Computed values

r2SCAN+U+rVV10 gives the (102) ClFeO4W surface in P4/nmm a surface energy of 0.4 J/m². DFT-r2SCAN predicts that the (120) AgLi2O4V surface in Pmn21 has a surface energy of 0.5 J/m². DFT-r2SCAN gives the (113) GeMn2Rh4Sn surface in P4/mmm a surface energy of 1.7 J/m². DFT-r2SCAN predicts that the (011) Al2O5Si surface in Pbam has a surface energy of 1.5 J/m². r2SCAN+rVV10 predicts that the (010) Br2CdCl3 surface in P1 has a surface energy of 0.2 J/m². r2SCAN+rVV10 predicts that the (001) surface of Ag3CuTeS in P21 has a surface energy of 0.5 J/m². DFT-r2SCAN predicts that the (101) CoPd5Si2 surface in Pmn21 has a surface energy of 1.5 J/m². DFT-r2SCAN predicts that the (11-1) BBaBeF7 surface in P21 (remark: perhaps lowered by a distortion) has a surface energy of 0.3 J/m². r2SCAN+rVV10 gives the (310) surface of Pb3SnTe4 in P4/mmm a surface energy of 0.4 J/m². DFT-r2SCAN predicts that the (103) surface of Fe7Co3Al10 in P2/m has a surface energy of 2.3 J/m². DFT-r2SCAN gives the (10-1) AuCsKPb3RbSn surface in Pc a surface energy of 0.2 J/m². DFT-r2SCAN gives the (112) Mn4Pd3Pt surface in I4/mmm a surface energy of 1.9 J/m². DFT-r2SCAN predicts that the (103) Mg2O4Si surface in I4/mmm (remark: perhaps lowered by a distortion) has a surface energy of 2.0 J/m². r2SCAN+rVV10 gives the (10-14) BiInSe2 surface in R-3m a surface energy of 0.4 J/m². DFT-r2SCAN predicts that the (110) In3Ni9Rh4 surface in P-43m has a surface energy of 1.6 J/m². DFT-r2SCAN predicts that the (105) Si2SmTc2 surface in I4/mmm has a surface energy of 1.8 J/m².